Calculated properties

Crystal, Symmetry, Case, Method, Remark, Result
"hydroxylated monoclinic-phase ZrO₂ (1̄11), bridging OH site density 4.5 per nm²", -, "reaction O-H* + ZrCp(NMe2)3 → O-Zr(NMe2)3* + CpH (first ligand exchange), 1.33 nm² cell", r2SCAN+rVV10, -, zero-point energy correction to the reaction energy from the separated reactants to the separated products -0.07 eV
amorphous SiOₓ with x = 1.5 (modelled as Si44O66), -, "reaction Si-O + HF → Si-F + H-O of one molecule with one Si-O bond, at one 1.63 Å bond picked as typical, with the attacked Si bonded to 3 O and 1 Si, and the leaving O to 2 Si at an angle of 137° to the bond", r2SCAN+rVV10, the glass is a bond-switching model, ZPE correction to the energy of the reactant complex (relative to the isolated molecule and pristine glass) 0.07 eV; change in zero-point energy from the isolated gas molecule and empty glass to the transition state 0.06 eV; ΔZPE of reaction (vs. free molecule + bare glass) 0.10 eV
polar orthorhombic (Pca21) Hf0.5Zr0.5O2 with Zn on 3.12% of the cation sites and compensating vacancies on 1.56% of the O sites, -, "(001) film at -2% biaxial strain, one quasi-random Zr16Hf15ZnO63 cell", r2SCAN, not checked against measurements, lattice constant a 5.155 angstrom; lattice parameter b 4.948 angstrom; cell length c 5.156 angstrom
D019 MoRh3, P63/mmc, -, r2SCAN + spin-orbit coupling, not checked against measurements, electron-phonon coupling constant λ 0.461; transport electron-phonon coupling constant λtr along a 0.435; transport electron-phonon coupling strength λtr for current along c 0.456; ω_log 21.1 meV